Computed values

formula, system, theory, remark, result
"Al2O3(0001) (α phase, clean surface)", "surface Al atom (bonded to 3 O, and to F of the adsorbate; 0.4 Å above the adsorbate-free surface's top heavy atom) beside intact adsorbed BF3, adsorption density 0.73 nm⁻²", PBEsol ΔSCF on r2SCAN+rVV10 geometries, "its lab check passed, but had no case like this; partly dissociated, with a bond stretched by over 18%", ΔBE(Al 2p3/2) vs. the substrate peak 0.63 eV
hydrogen-passivated Si(100)-2×1 surface with a single H on every dimer atom, "Al atom (in C2H6Al; bonded to 2 C, and to Si of the surface) of the adsorbed product of the step Si-H* + AlMe3 → Si-AlMe2* + CH4, adsorption density 0.85 nm⁻²", HSE06 ΔSCF on r2SCAN+rVV10 geometries, not checked against measurements; the product may have lower forms, Al 2p3/2 core-level shift vs. Al bonded to 3 C in gas-phase Al(CH3)3 -1.24 eV
amorphous SiO2 surface at a coverage of 4.1 OH per nm², "Al atom (in C3H7AlO; bonded to O, and to 3 O of the surface) of the adsorbed product of the step O-H* + O-AlMe(OiPr)* → (O)2Al(OiPr)* + CH4 (earlier: AlMe2(OiPr) monomer binds at O-H and loses Me as CH4), adsorption density 0.69 nm⁻²", HSE06 ΔSCF on r2SCAN+rVV10 geometries, "not checked against measurements; one small patch, and a learned potential made the glass; the surface is metastable, as it has a lower form; the product may have lower forms", relative Al 2p3/2 binding energy (zero at Al bonded to O and 2 C in gas-phase Me2AlOiPr) 1.04 eV
clean NiAl(110) slab, "surface Al atom (bonded to 6 Ni and 2 Al, and to O of the adsorbate; 0.2 Å above the adsorbate-free surface's top heavy atom) beside reacted MoOCl4 (split into Cl3MoO (on Al and Ni) and Cl (on Al and Ni)), adsorption density 1.08 nm⁻²", RPBE ΔSCF on r2SCAN+rVV10 geometries, "its lab check passed, but had no case like this; other products may be lower", ΔBE(Al 2p3/2) vs. the substrate peak 0.49 eV
clean RuAl(110) slab, "surface Al atom (bonded to 6 Ru and 3 Al, and to Mo of the adsorbate; 0.2 Å below the adsorbate-free surface's top heavy atom) beside intact adsorbed MoOCl4, adsorption density 1.00 nm⁻²", PBEsol ΔSCF on r2SCAN+rVV10 geometries, "its lab check passed, but had no case like this; at best metastable, as a reacted form is lower", ΔBE(Al 2p3/2) vs. the substrate peak 0.10 eV
clean AlN(10-10) slab, "surface Al atom (bonded to 3 N, and to N of the adsorbate; 0.1 Å above the adsorbate-free surface's top heavy atom) beside intact adsorbed SiMe3(NMe2), adsorption density 1.08 nm⁻²", PBEsol ΔSCF on r2SCAN+rVV10 geometries, "its lab check passed, but had no case like this; at best metastable, as a reacted form is lower", ΔBE(Al 2p3/2) vs. the substrate peak 0.36 eV